{"formula": "CrBi₁₄O₂₄", "sg": "P1, No. 1", "xc": "r2SCAN", "effective mass of holes at 8° to the b-axis [m0]": 5.3, "hole effective mass at 10° from the a axis [m0]": 6.5, "hole mass 8° off the ab-plane normal [m0]": 8.4}
{"formula": "Np₂Sr₂N₅", "sg": "Ima2, No. 46", "xc": "r2SCAN", "effective hole mass parallel to b [m0]": 3.6, "effective hole mass along the crystallographic c axis [m0]": 8.8}
{"formula": "NbCaF₆", "sg": "P-1, No. 2", "xc": "r2SCAN", "hole effective mass along a direction 5° from [01−1] [m0]": 18, "valence-band hole effective mass at an angle of 19° to the reciprocal axis a* [m0]": 18}
{"formula": "La₂OCl₃", "sg": "C2/m, No. 12", "xc": "r2SCAN+rVV10", "m_h* (14° from c) [m0]": 15, "valence-band hole effective mass at an angle of 14° to the reciprocal axis a* [m0]": 32, "effective hole mass parallel to b [m0]": 38}